{"formula": "interstitial O atom in the vicinity of the a-Al2O3/a-InGaZnO4 interface", "case": "0.8 Å into the amorphous InGaZnO4 from interface 1, bonded to 1 O at charge +2, bonded to 1 Al + 1 Ga + 1 Zn at charge -2", "xc": "DFT (r2SCAN)", "remark": "one site in one model; the same calculation in HSE06 missed its lab check", "spacing of the (q/q−1) and (q+1/q) charge transition levels, U_eff = ε(q/q−1) − ε(q+1/q), at q = +1 [eV]": 0.45}
{"formula": "oxygen vacancy near the a-SiO2/a-InGaZnO4 interface (model 2)", "case": "distance to interface 1 = 1.7 Å, in a-SiO2, Si coordination number 2", "xc": "HISS", "remark": "one site in one model; a nearby site is lower; a lower state of another sort isn't counted; includes a wider rearrangement of the stack; not converged with the cell's size; the same calculation in HSE06 missed its lab check", "spacing of the (q/q−1) and (q+1/q) charge transition levels, U_eff = ε(q/q−1) − ε(q+1/q), at q = +1 [eV]": -0.51}
{"formula": "near-interface Si dangling bond with three C back-bonds at SiO2/4H-SiC(11-20)", "case": "0.8 Å from interface 1, 4H-SiC side", "xc": "DFT (r2SCAN)", "remark": "one site in one model; the same calculation in HSE06 failed its lab check", "spacing of the (q/q−1) and (q+1/q) charge transition levels, U_eff = ε(q/q−1) − ε(q+1/q), at q = 0 [eV]": 1.31}
{"formula": "holes self-trapped as a peroxide in the +2 charge state in amorphous indium zinc oxide (In:Zn atomic ratio 1:2)", "case": "on atoms within a few Å of an O site at the top of the valence band, originally bonded to Zn at 1.89 Å, Zn at 2.00 Å, In at 2.17 Å, In at 2.51 Å", "xc": "DD-PBE0", "remark": "a learned potential made the glass; not checked against measurements, and a related check on crystals missed; a single hole may be bound too weakly; one site in one model; includes a lasting rearrangement of the glass", "effective electron correlation energy (U) [eV]": -0.62}
{"formula": "self-trapped holes (a peroxide at charge +2) in amorphous InGaZnO4 (cooled at 270 K/ps)", "case": "on atoms within a few Å of an O site at the top of the valence band, originally bonded to Zn at 1.94 Å, Zn at 1.99 Å, Zn at 2.00 Å, In at 2.22 Å", "xc": "hybrid DFT (HSE06)", "remark": "a learned potential made the glass; not checked against measurements, and a related check on crystals missed; a single hole may be bound too weakly; one site in one model; includes a lasting rearrangement of the glass", "effective electron correlation energy (U) [eV]": -0.86}
{"formula": "an O vacancy near the interface of amorphous Al2O3 on amorphous InGaZn4O7", "case": "0.2 Å into the amorphous Al2O3 from interface 1, at a site bonded to 1 Al + 1 Ga + 2 Zn", "xc": "DFT (r2SCAN)", "remark": "one site in one model; a nearby site is lower; a lower state of another sort isn't counted; not converged with the cell's size; a lower structure may be missing; the same calculation in HSE06 missed its lab check", "spacing of the (q/q−1) and (q+1/q) charge transition levels, U_eff = ε(q/q−1) − ε(q+1/q), at q = +1 [eV]": -0.72}
{"formula": "interstitial H near Si3N4 on polar Al0.25Ga0.75N faces", "case": "3.6 Å into the Al0.25Ga0.75N from interface 1, the metal face, (0001), of Al0.25Ga0.75N against Si3N4, bonded to 1 N at charge +1, bonded to 1 Al + 2 Ga at charge -1", "xc": "HISS", "remark": "one site in one model; the H stays a proton, with its electrons on the stack's own atoms; its depth differs with its charge; the same calculation in HSE06 missed its lab check", "spacing of the (q/q−1) and (q+1/q) charge transition levels, U_eff = ε(q/q−1) − ε(q+1/q), at q = 0 [eV]": -0.96}
{"formula": "interstitial O in amorphous Ga-Zn oxide (Ga:Zn = 1:1)", "case": "at a site where it rests at charge 0 as a peroxide ion, with O bonded to Ga at 1.91 Å, Zn at 2.00 Å, and O bonded to Ga at 1.89 Å, Zn at 2.32 Å", "xc": "DFT (r2SCAN)", "remark": "a learned potential made the glass; not checked against measurements, and a related check on crystals missed; a single hole may be bound too weakly; one site in one model; a lower form of another sort isn't counted", "effective electron correlation energy (U) [eV]": -0.73}
{"formula": "interstitial H near the Si4O5N2/Si(001) interface", "case": "2.4 Å into the Si from interface 1, bonded to 2 Si at charge +1, bonded to 1 Si at charge -1", "xc": "TASK", "remark": "one site in one model; its depth differs with its charge; the same calculation in HSE06 missed its lab check", "spacing of the (q/q−1) and (q+1/q) charge transition levels, U_eff = ε(q/q−1) − ε(q+1/q), at q = 0 [eV]": -0.39}
{"formula": "N on O's site in amorphous In-Zn oxide (In:Zn = 1:5)", "case": "at an O site originally bonded to Zn at 1.93 Å, Zn at 1.99 Å, Zn at 2.04 Å, Zn at 2.07 Å", "xc": "HISS", "remark": "a learned potential made the glass; not checked against measurements, and a related check on crystals missed; a single hole may be bound too weakly; one site in one model", "effective electron correlation energy (U) [eV]": -0.40}
{"formula": "interstitial molecular O2 in amorphous indium gallium oxide (In:Ga = 2:1)", "case": "site: beside a void, species at charge 0: triplet O2, metal bonds: In at 2.46 Å for one O, none for the other O", "xc": "hybrid DFT (HSE06)", "remark": "a learned potential made the glass; not checked against measurements, and a related check on crystals missed; one site in one model", "effective electron correlation energy (U) [eV]": 0.60}
{"formula": "amorphous indium zinc oxide (1:1 In:Zn) with one O replaced by N", "case": "site-averaged", "xc": "hybrid DFT (HSE06)", "remark": "a learned potential made the glass; not checked against measurements, and a related check on crystals missed; a single hole may be bound too weakly", "effective electron correlation energy (U) [eV]": -0.02}
{"formula": "amorphous In2O3 containing an O_i defect", "case": "at a site where it rests at charge 0 as a peroxide ion, with O bonded to In at 2.18 Å, In at 2.49 Å, In at 2.54 Å, and O bonded to In at 2.11 Å, In at 2.36 Å, In at 2.45 Å", "xc": "HSE06 (relaxed in HSE06)", "remark": "a learned potential made the glass; not checked against measurements, and a related check on crystals missed; one site in one model", "effective electron correlation energy (U) [eV]": -0.73}
{"formula": "O vacancy in the near-interface region of SiO2 on strained Si0.5Ge0.5(001) (matched to Si)", "case": "distance to interface 2 = 0.7 Å, in a-SiO2, Si coordination number 2", "xc": "hybrid DFT (HSE06)", "remark": "one site in one model; this method missed its lab check", "spacing of the (q/q−1) and (q+1/q) charge transition levels, U_eff = ε(q/q−1) − ε(q+1/q), at q = +1 [eV]": -1.57}
{"formula": "amorphous indium zinc oxide (5:1 In:Zn) with one O replaced by N", "case": "at an O site with original bond lengths of 1.86 and 1.98 Å (Zn–O) and 2.04 Å (In–O)", "xc": "HISS", "remark": "a learned potential made the glass; not checked against measurements, and a related check on crystals missed; a single hole may be bound too weakly; one site in one model", "effective electron correlation energy (U) [eV]": 1.11}
{"formula": "oxygen interstitial (O_i) in a-In-Ga-Zn-O with In:Ga:Zn = 1:3:6", "case": "site where the 0 charge state forms a peroxide anion, each O coordinated to two Zn, at 1.96 and 1.98 Å for one O and 2.01 and 2.07 Å for the other", "xc": "DFT (r2SCAN)", "remark": "a learned potential made the glass; not checked against measurements, and a related check on crystals missed; a single hole may be bound too weakly; one site in one model; includes a lasting rearrangement of the glass", "effective electron correlation energy (U) [eV]": 0.09}